DFT results

Calculations on ordered Ba$_{0.5}$Sr$_{0.5}$FeO$_{3}$ [#123] with r²SCAN+U yield a local magnetic moment on Fe of 3.52 Bohr magnetons.
Calculations on NaEu$_{2}$AlP$_{3}$ [#12] with r2SCAN yield a V/N of 22.7 Å³ per atom.
Calculations on Y$_{2}$Au$_{2}$Zn$_{3}$ [#12] with r2SCAN yield an ε$_{2}$ at 0.5 eV excluding the intraband (Drude) term of 97, an ε$_{2}$ at 0.75 eV excluding the intraband (Drude) term of 65, an ε$_{2}$ at 1 eV excluding the intraband (Drude) term of 44, an ε$_{2}$ at 1.25 eV excluding the intraband (Drude) term of 33, an ε$_{2}$ at 1.5 eV excluding the intraband (Drude) term of 23 and an ε$_{2}$ at 2 eV excluding the intraband (Drude) term of 14.
Calculations on LaY$_{2}$Pt$_{9}$ [#166] with r2SCAN yield a plasma frequency ω$_{p}$ of 3.08 eV, a Fermi-surface rms average of v$_{F}$ of 2.87 ×10⁵ m/s, a ρλ of 16.5 ×10⁻¹⁶ Ω m², an ω$_{p}$,min of 2.56 eV, a plasma frequency along the direction where it is highest of 3.32 eV and a product of resistivity and electron mean free path along the most favourable axis of 14.6 ×10⁻¹⁶ Ω m².